compound  space group  case  functional  remark  result
hexagonal CuCN  P6mm, #183  (11-20) plane strained biaxially by +1.2%  SCAN+rVV10  -  directionally averaged hole effective mass (harmonic mean) 2.113 m₀; energy relative to the unstrained structure 4.346 meV per atom; mean in-plane stress σ∥ (positive = tensile) 4.328 GPa
Ag2CoGeSe4  Pmn21  spins parallel  HSE06 hybrid DFT  -  magnetic moment per atom 0.4 μB per atom
Ca2Ir3Sn  R-3m  -  HSE06 hybrid DFT  doubtful: it includes the strain energy of another functional's geometry  formation energy -0.5 eV per atom
orthorhombic Cu2HgGeTe4  Ama2, #40  -  DFT-LDA  doubtful: it includes the strain energy of another functional's geometry  energy relative to the ordered I-42m structure 40.69 meV per atom
rhombohedral W4Mo3  R-3m, #166  (0001) plane strained biaxially by +1.2%  r2SCAN meta-GGA  -  lattice constant a 4.525 Å; unit cell dimension c 18.96 Å; theoretical density 15.16 g/cm³; mean distance to the closest neighbouring atom 2.708 Å; shortest bond length from Mo to its first coordination sphere 2.709 Å; distance from Mo to its farthest first-shell neighbor 2.764 Å
monoclinic Hf5CrN6  C2/m, #12  -  HSE06 hybrid DFT  not the ground state  volume 11 Å3/atom
orthorhombic CuGe2SSe2  Imm2, #44  -  SOGGA11  -  formation energy -0.2 eV per atom
orthorhombic YPdGeSi  Cmcm, #63  (010) plane strained biaxially by +0.5%  r2SCAN meta-GGA  -  lattice constant a 4.117 Å; lattice constant b 17.22 Å; unit cell dimension c 4.227 Å; theoretical density 6.563 g/cm³; mean distance to the closest neighbouring atom 2.613 Å; shortest bond length from Si to its first coordination sphere 2.413 Å
orthorhombic Sc3AlGaN5  Imm2, #44  -  PET-MAD-S 1.6 (machine-learned potential)  -  formation energy -1.6 eV per atom
AuCuBi2O2S2  P-4m2  -  MACE-MPA-0+D3(BJ) (machine-learned potential)  without LO-TO splitting  maximum zone-center phonon frequency (no LO-TO splitting) 418 cm-1
monoclinic Cs2AuCuTe2  C2/m, #12  -  HSE06 hybrid DFT  -  volume 45 Å3/atom
trigonal Nb2Sn3S6Se4  P3m1, #156  -  r2SCAN+rVV10  -  volume 23 Å3/atom